Computed values

crystal, case, functional, remark, result
m-phase Hf0.5Zr0.5O2 with P21/c symmetry, "clamped to the polar phase's (011) plane at +1% biaxial strain, in its own lowest orientation, one quasi-random Hf16Zr16O64 cell", r²SCAN+rVV10, not checked against measurements, calculated energy gap 4.41 eV
polar orthorhombic (Pca21) HfO2 with Ba on 6.25% of the cation sites and compensating vacancies on 3.12% of the O sites, "(001) film at 0% biaxial strain, one quasi-random Hf30Ba2O62 cell", DFT (PBEsol), not checked against measurements, calculated energy gap (counting any defect levels) 3.81 eV